Simulation summary

MgTiN2 in R-3m, No. 166
functional: the relaxation of a second structure type (r2SCAN)
DFT energy gap change ΔE_g (initial phase → chalcopyrite): 1.97 eV
ΔV/V_0 (original phase → chalcopyrite): 27.7 %